When the (10-10) surface of DyAgSn (space group P63mc) (4.1 Å film) is calculated with PBEsol, the mean NN distance is 2.861 Å, the z_max − z_min of the slab's atomic positions is 2.565 Å and the shortest nearest-neighbor distance is 2.706 Å. We ran PBEsol on the (100) surface of CeAu4Zn2 (space group I4/mmm) (10.4 Å film) and found that its mean NN distance is 2.757 Å, its z_max − z_min of the slab's atomic positions is 9.555 Å and its shortest nearest-neighbor distance is 2.641 Å.